Calculated properties

Q: What does r2SCAN molecular dynamics give for the recoil ejection of SiHCl from the surface of H-terminated Si(100)-(2×1) (one H per dimer atom) after addition of 2.5 HCl per nm² (single trajectory, recoil energy 7.115 eV, whole SiHCl group kicked along the outward surface normal, 2 Si–Si bonds to the surface, group's Si atom 3.12 Å below the topmost atom, 1.18 nm² cell, 0 K)?
A: The net restoring force F acting on the recoiling SiHCl at 12.81 fs is 3.09 eV/Å, the net restoring force F acting on the recoiling SiHCl at 25.02 fs is 3.61 eV/Å, the net restoring force F acting on the recoiling SiHCl at 40.3 fs is 3.53 eV/Å, the net restoring force F acting on the recoiling SiHCl at 60.1 fs is 2.60 eV/Å, the net restoring force F acting on the recoiling SiHCl at 97.5 fs is 0.25 eV/Å and the net restoring force F acting on the recoiling SiHCl at 143.7 fs is 0.03 eV/Å.